r2SCAN+SOC predicts that GaMg₃Ca₂ (R-3m) has an electronic DOS in a window of about ±0.4 eV centered on the Fermi energy of 0.565 states/eV per atom.